pristine TiN(100), reaction C4H10N* → C4H8 + NH2* at a full inhibitor layer of butylamine (bound by BuNH2 → C4H10N* + ½ H2; 5.6 per nm²), 1.78 nm² supercell by transition-state theory on rev-vdW-DF2//r2SCAN+rVV10 (remark: r2SCAN+rVV10 missed its lab check on layers' densities and losses; with estimated vibrations) → 250 °C rate constant in the forward direction, as log10(k/s⁻¹) -9.2
amorphous HfO₂ surface with an OH density of 6.7 nm⁻², reaction C6H5FN* + H* → FC6H4NH2 at a full inhibitor layer of FC6H4NH2 (bound by FC6H4NH2 + OH* → C6H5NF* + H2O; 3.3 per nm²), 1.19 nm² supercell by HSE06-D3(BJ)//r2SCAN+rVV10 (remark: r2SCAN+rVV10 missed its lab check on layers' densities and losses; one patch of a glass that a learned potential made) → activation energy barrier 1.18 eV, heat of reaction at the DFT energy level (ΔE), to adsorbed products 0.67 eV, energy of reaction to the separated products 1.80 eV, ΔE_des (gaseous product) 1.14 eV
Si0.5Ge0.5(100)-(2×1), with one H on each dimer atom, reaction Ge-H* + MoOCl4 → Ge-Cl* + MoHOCl3, 1.22 nm² cell by optB88-vdW//r2SCAN+rVV10 (remark: r2SCAN+rVV10 missed its lab check on barriers; one random arrangement of the alloy) → transition-state energy relative to the separated reactants -0.24 eV
bare amorphous Al2O3, reaction Ru(tmm)(CO)3 → RuC7H6O3* (in which its C bonds to the surface's O; Ru(tmm)(CO)3 = tricarbonyl(trimethylenemethane)ruthenium), 1.11 nm² cell by ωB97M-V//r2SCAN+rVV10 (remark: not checked against measurements; one patch of a glass that a learned potential made) → adsorbed-product state energy with respect to the isolated reactants -1.21 eV
Mo(110) + (2×1)-O(3-fold hollow) at θ = 1/2, reaction [C4H9S]* + HfCl4 → Cl* + [C4H9S]HfCl3* at a full inhibitor layer of butanethiol (bound by BuSH → C4H9S* + ½ H2; 5.0 per nm²), less one molecule per cell,, 1.82 nm² supercell, gas pressure 10 Pa by transition-state theory on r2SCAN+rVV10 (remark: not checked against measurements; from a constrained structure, not a true saddle; the product can fall back, so it assumes a further step that takes 1 s; the reference layer relaxed to a lower form; the top may be a constrained point on the way into the layer; with estimated vibrations) → lg(r_net / s⁻¹) per site, competing pathways excluded, T = 150 °C -0.4, lg(r_net / s⁻¹) per site, competing pathways excluded, T = 250 °C -0.5, lg(r_net / s⁻¹) per site, competing pathways excluded, T = 350 °C -1.3
native oxide of molybdenum, modeled as amorphous MoO₃ with 4.1 OH per nm², reaction O-H* + MoCl5 → O-MoCl4* + HCl at a full inhibitor layer of pyridine (bound by pyridine → C5H4N* + H*; 2.0 per nm²), less one molecule per cell,, 1.46 nm² supercell by rev-vdW-DF2//r2SCAN+rVV10 (remark: not checked against measurements; a structure isn't fully relaxed; its electronic state is in doubt; one patch of a glass that a learned potential made) → adsorbed-product state energy with respect to the isolated reactants -1.24 eV
OH-terminated disordered RuO₂ layer on Ru(0001) at 3.8 OH/nm², modelling native ruthenium oxide, reaction Mo(NMe2)4 → C8H23MoN4* + H* (by C-H scission; Mo(NMe2)4 = tetrakis(dimethylamido)molybdenum), 1.57 nm² supercell by RPBE//r2SCAN+rVV10 (remark: not checked against measurements; a structure isn't fully relaxed; its electronic state is in doubt; one patch of a glass that a learned potential made) → reaction energy from the separated reactants to the adsorbed products, with the surface annealed 0.34 eV
amorphous WO₃ with 4.1 OH/nm² (model of the native oxide on W), reaction C4H10O3P* + H2 → BuPO3H2 + H* at a full inhibitor layer of butylphosphonic acid (bound by BuPO3H2 + OH* → PC4H10O3* + H2O; 1.4 per nm²), 1.46 nm² supercell, gas pressure 10 Pa by transition-state theory on optB88-vdW//r2SCAN+rVV10 (remark: r2SCAN+rVV10 missed its lab check on layers' densities and losses; a lower path may exist; one patch of a glass that a learned potential made; other bonds change too) → lg(r_net / s⁻¹) per site, competing pathways excluded, T = 150 °C -23.9, lg(r_net / s⁻¹) per site, competing pathways excluded, T = 250 °C -18.9, lg(r_net / s⁻¹) per site, competing pathways excluded, T = 350 °C -15.5, lg(r_net / s⁻¹) per site, competing pathways excluded, T = 450 °C -13.0
uncovered cubic TaN(100) in a distorted form, reaction Hf(NMe2)4 → Hf(NMe2)3* + NMe2* (Hf(NMe2)4 = tetrakis(dimethylamido)hafnium) at a full inhibitor layer of aniline (bound by aniline → C6H6N* + ½ H2; 3.9 per nm²), 1.54 nm² supercell, gas pressure 10 Pa by transition-state theory on rev-vdW-DF2//r2SCAN+rVV10 (remark: not checked against measurements; a structure isn't fully relaxed; from a constrained structure, not a true saddle; its electronic state is in doubt; the ideal slab's distortion is peculiar to this cell; with estimated vibrations) → log10 of the first-order rate constant for reaction of the adsorbed species, in s⁻¹, at 250 °C -33.7
pristine W(110), reaction Hf(MeCp)2Me2 → C14H19Hf* + H* (by C-H scission; Hf(MeCp)2Me2 = dimethylbis(methylcyclopentadienyl)hafnium) at a full inhibitor layer of acetylacetone (enol) (bound by Hacac → C5H7O2* + ½ H2; 2.7 per nm²), 1.48 nm² supercell by rev-vdW-DF2//r2SCAN+rVV10 (remark: not checked against measurements; a product has no bond to the surface, and might desorb) → adsorbed-product state energy with respect to the isolated reactants 0.56 eV
pristine Ru(0001), tricarbonyl(trimethylenemethane)ruthenium adsorbed on a full inhibitor layer of (tert-butyl)(dimethylamino)dimethylsilane (bound by SiMe2(tBu)(NMe2) → SiC8H20N* + ½ H2; 1.9 per nm²), 1.57 nm² supercell by rev-vdW-DF2//r2SCAN+rVV10 (remark: not checked against measurements; it binds more strongly between the inhibitors) → adsorption energy of the intact molecule, negative when bound -0.54 eV
bare Cu(111), reaction HfCp2Me2 → HfC11H13* + CH3* (HfCp2Me2 = bis(cyclopentadienyl)dimethylhafnium) at a full inhibitor layer of acetic acid (bound by AcOH → C2H3O2* + ½ H2; 6.7 per nm²), less one molecule per cell,, 1.48 nm² cell, gas at 10 Pa by transition-state theory on optB88-vdW//r2SCAN+rVV10 (remark: not checked against measurements; an unconfirmed saddle; the inhibitors move aside, over an unknown barrier; with estimated vibrations) → lg(r_net / s⁻¹) per site, competing pathways excluded, T = 150 °C -14.7, lg(r_net / s⁻¹) per site, competing pathways excluded, T = 250 °C -12.3, lg(r_net / s⁻¹) per site, competing pathways excluded, T = 350 °C -10.6